First-principles data

PET-MAD-S 1.6 (machine-learned potential) run on CaAu2SiS4 (No. 31) finished: formation energy per atom = -0.8 eV/atom
AM05 run on CdBe3SeTe3 (No. 160) (remark: doubtful: it includes the strain energy of another functional's geometry) finished: formation energy per atom = -0.3 eV/atom
PET-MAD-S 1.6 (machine-learned potential) run on Sn2YCd (No. 123) finished: formation energy per atom = -0.5 eV/atom
PET-OMAD-S (machine-learned potential) run on AgPSe (No. 62) finished: formation energy per atom = 0.0 eV/atom
HSE06 hybrid DFT run on ZnBaLiF6 (No. 149) finished: formation energy per atom = -2.7 eV/atom
DFT (PBEsol) run on Al2GaCu (No. 63) finished: formation energy per atom = -0.1 eV/atom
DFT (PBEsol) run on Ga2ZnMgSr (No. 119) finished: formation energy per atom = -0.4 eV/atom
MS2 run on Al2CuAsTe2 (No. 119) (remark: doubtful: it includes the strain energy of another functional's geometry) finished: formation energy per atom = -0.4 eV/atom
DFT-LDA run on AuCa2As (No. 160) finished: formation energy per atom = -0.9 eV/atom
LAK run on Zr2CSb (No. 194) finished: formation energy per atom = -0.8 eV/atom
r2SCAN+SOC run on LuRu3B2 (P6/mmm) finished: formation energy per atom = -0.5 eV/atom
r2SCAN-L run on PdAg (Pmmn) finished: formation energy per atom = -0.1 eV/atom
r2SCAN+SOC run on Fr2SbIBr4 (No. 107) finished: formation energy per atom = -1.4 eV/atom
optB88-vdW run on Pt2PdRh3La3Ca3 (No. 5) (remark: doubtful: it includes the strain energy of another functional's geometry) finished: formation energy per atom = -0.9 eV/atom
r2SCAN+SOC run on YLaSbTe (No. 160) finished: formation energy per atom = -1.6 eV/atom
HSE06 hybrid DFT run on LaPdGe (I41md) finished: formation energy per atom = -1.1 eV/atom
optPBE-vdW run on InSc2YN4 (No. 25) finished: formation energy per atom = -1.4 eV/atom
DFT-LDA run on InSn2Au (No. 123) finished: formation energy per atom = 0.0 eV/atom
optPBE-vdW run on ordered Hg0.75Zn0.25Se0.25S0.5Te0.25 (No. 8) finished: formation energy per atom = -0.3 eV/atom
DFT-LDA run on OsTeSe (No. 31) (remark: doubtful: it includes the strain energy of another functional's geometry) finished: formation energy per atom = -0.1 eV/atom
HSE06 hybrid DFT run on Nb2PtPd (I4/mmm) finished: formation energy per atom = -0.6 eV/atom
mBEEF run on Al2NiPt (No. 225) finished: formation energy per atom = -1.0 eV/atom
HSE06 hybrid DFT run on ZrTiMo2Si4 (Pm) (remark: doubtful: it includes the strain energy of another functional's geometry) finished: formation energy per atom = -0.6 eV/atom
BLYP run on PbRbSbCl6 (No. 149) (remark: doubtful: it includes the strain energy of another functional's geometry) finished: formation energy per atom = -1.3 eV/atom
revTPSS run on Y2PdRh (P4/mmm) finished: formation energy per atom = -0.8 eV/atom
MACE-MPA-0 (machine-learned potential) run on Ni6Ge2Si (No. 189) finished: formation energy per atom = -0.4 eV/atom
DFT (PBEsol) run on Cu2MgSiS2Se2 (No. 5) finished: formation energy per atom = -0.6 eV/atom
HSE06 hybrid DFT run on Sn3InAu2 (No. 115) finished: formation energy per atom = -0.1 eV/atom
SevenNet-l3i5 (machine-learned potential) run on NaRb5O2Te (No. 123) finished: formation energy per atom = -1.0 eV/atom
DFT (PBEsol) run on Al3Co4Si4 (I-43m) finished: formation energy per atom = -0.2 eV/atom
r2SCAN meta-GGA run on KSbF6 (potassium antimony hexafluoride) (No. 225) finished: formation energy per atom = -2.8 eV/atom
LAK run on SnAuCo (No. 139) (remark: doubtful: it includes the strain energy of another functional's geometry) finished: formation energy per atom = 0.4 eV/atom